Calculated properties

diamond cubic Si in Fd-3m, Pt on Si's site next to Zn on Si's site, net spin 0 μB at charge 0 and 1 μB at charge -1; HSE06 (remark: from an extrapolated curve; such barriers missed their lab check, and real ones can be far lower); classical capture barrier from the configuration-coordinate curves (electron capture at charge 0) 0.01 eV
monoclinic hafnia in P2_1/c, N_{O}, on the O site with 3 Hf neighbours at a mean 2.08 Å, net spin 1 μB at charge +2 and 0 μB at charge +1, in a metastable form at charge +1; DD-r²SCAN (remark: it has rearranged away from the named sites; one charge is never the lowest (negative U); the host also self-traps holes; from an extrapolated curve; such barriers missed their lab check, and real ones can be far lower); classical capture barrier from the configuration-coordinate curves (hole capture at charge +1) 0.10 eV